First-principles data

Within HSE, the Re interstitial (Re_i) in diamond cubic Si [Fd-3m] (in its lowest form at each charge) is found to have an ε(+1/0) − E_VBM at ΔV/V = -1.5% (hydrostatic) of 0.757 eV, an ε(+1/0) − E_VBM at ΔV/V = +1.5% (hydrostatic) of 0.790 eV, a CTL (+1/0) referenced to the valence band edge, -2% in-plane biaxial strain on (001) of 0.630 eV, a CTL (+1/0) referenced to the valence band edge, +2% in-plane biaxial strain on (001) of 0.619 eV, a Fermi level above EV at which the stable charge state changes between +1 and 0, at -1% strain under uniaxial stress along [110] of 0.691 eV and a Fermi level above EV at which the stable charge state changes between +1 and 0, at +1% strain under uniaxial stress along [110] of 0.739 eV.
gaseous GeBrI2⁺ (singlet, cation of: bromodiiodogermyl radical) was studied in ωB97X-D3(BJ), where its Ge-Br internuclear distance equals 2.204 angstrom, its germanium–iodine distance (centre to ligand) equals 2.382 angstrom, its angle Br-Ge-I equals 119 degrees and its I–Ge–I valence angle equals 123 degrees.
Within DD-PBE0, interstitial H in loosely packed, low-density amorphous InGaZnO4 (5.24 g/cm³) (168-atom sample no. 2, Fermi level at the conduction band minimum, against ½H2) (remark: a learned potential made the glass; not checked against measurements) is found to have a min. E_f over sites (charge state +1) of -0.25 eV, a formation energy E_f at the most favorable site for charge -1, with the -1 state restricted to the hydride of 0.18 eV and a formation energy of a hydroxyl with two nearby trapped electrons at the most stable site in charge state -1 of -0.39 eV.
A free-standing 1.11 nm thick (0001) film of MoP [P-6m2] (7 atomic layers, both faces Mo-terminated, with 5.5 N atoms/nm² adsorbed in an ordered layer on the top face) was studied in r²SCAN, where its relaxed interlayer distance between layers 1 and 2 from the top equals 1.583 angstrom, its relaxed interlayer distance between layers 2 and 3 from the top equals 1.591 angstrom and its relaxed interlayer distance between layers 3 and 4 from the top equals 1.617 angstrom.